First-principles data

compound & case & method & result \\
\hline
half-Heusler MgNiBi & (110) facet, film thickness 6.7 Å & PBE & surface energy σ 0.82 J/m^2 \\
B27 TiSi & (100) facet, film thickness 9.7 Å & optB86b-vdW & D(E) averaged from about 0.2 eV below to about 0.2 eV above EF 0.573 states/eV per atom \\